DFT results

InSn in P63/mmc, -1% biaxial strain in the (11-20) plane by PBE+D3 -> calculated band gap 0.0 eV; vs experimental value: unstrained InSn (phase not stated): band gap 0 eV (a metal, no gap)
InGaSe2, atomically thin sheet by r²SCAN -> calculated band gap 1.9 eV